Computed values

With r2SCAN+rVV10, we obtain for C11H13NO3S [P-1] a nearest neighbours (C–H) of 1.08 Å, a nearest neighbours (C–O) of 1.22 Å, a nearest neighbours (C–C) of 1.38 Å, a nearest neighbours (C–N) of 1.38 Å and a nearest neighbours (O–S) of 1.44 Å.
With r2SCAN+rVV10, we obtain for BaPdZrSe3 [P2_1/m] an interband onset of 0.87 eV, a sunlight absorbed by an opaque piece of 68 %, a daylight through a 10 nm film of 45 %, a width of hyperbolic range of 0.00 eV and a mean interband ε2 from 800 to 2500 nm of 1.4.
Calculations on AuPbSb [P63mc] with r2SCAN+rVV10 yield a states at Fermi level with spin-orbit coupling of 0.26 per eV per atom.
With r²SCAN, we obtain for Cu2Ta3S6 [Cmc2_1] a plasma frequency of 2.26 eV, a rms Fermi velocity of 3.58 ×10⁵ m/s, a resistivity times mean free path of 35.9 ×10⁻¹⁶ Ω m², a lowest plasma frequency of 1.59 eV, a highest plasma frequency of 2.74 eV and a resistivity times mean free path along best axis of 26.1 ×10⁻¹⁶ Ω m².